Calculated properties

formula & space group & case & functional & remark & p contribution to the site's PAW-sphere spin magnetisation [electrons] \\
\hline
sapphire (aluminum oxide) & - & C on the O site complexed with N on the O site, charge 0, spin 1/2, about C1 symmetry, nucleus: N with 1 C at 1.54 Å and 3 Al at 1.84 to 1.95 Å, part of the defect, 1.54 Å from the atom with the most spin & HSE06 hybrid DFT & - & 0.047 \\
alpha-quartz silica & P3$_2$21, #154 & Al on the Si site, charge 0, spin 1/2, about C1 symmetry, nucleus: O with 1 Si at 1.59 Å and 1 Al at 1.69 Å, 2.76 Å from the atom with the most spin & HSE06 hybrid DFT & HSE06, which gave the structure, may spread the hole too far & 0.047 \\
m-hafnia & - & Mo at an interstitial site, charge +1, spin 1/2, about C1 symmetry, nucleus: O with 4 Hf at 2.14 to 2.36 Å, 2.82 Å from the atom with the most spin & HSE06 hybrid DFT & - & 0.027 \\
aluminum nitride & - & As on the N site, charge +1, spin 1/2, about C3v symmetry, nucleus: N with 4 Al at 1.88 to 1.91 Å, 3.19 Å from the atom with the most spin, mean of 3 alike & HSE06 hybrid DFT & - & 0.030 \\
IGZO & P2/m, #10 & vacant Ga site complexed with a vacant O site, Ga and Zn ordered in rows, charge 0, spin 1/2, on the O site with 2 Ga and 2 Zn at a mean 1.99 Å, about C1 symmetry, nucleus: O with 1 Ga at 1.88 Å and 1 Zn at 1.99 Å, with the most spin & HSE06 hybrid DFT & - & 0.667 \\
zinc oxide & - & In on the Zn site complexed with a vacant Zn site, charge +1, spin 1, about Cs symmetry, nucleus: O with 3 Zn at 1.91 to 1.94 Å, 3.56 Å from the atom with the most spin & HSE06 hybrid DFT & - & 0.021 \\
4H-silicon carbide & - & N on the C site complexed with O at an interstitial site, 4H polytype, charge 0, spin 1/2, on the quasi-cubic site of C, about Cs symmetry, nucleus: N with 4 Si at 1.81 to 1.95 Å, part of the defect, 1.95 Å from the atom with the most spin & HSE06 hybrid DFT & this charge is never the stable one & 0.021 \\